First-principles data

compound & symmetry & case & functional & formation energy of ionised Zr at the conduction-band bottom [eV] \\
\hline
CdAl2SnN4 & Pc & Zr on the Al site & derived from HSE06, and from a hydrogen-like model (on r2SCAN+rVV10's band mass), and from the study of a defect (r2SCAN+rVV10, against HSE06's band edges) & 1.45 \\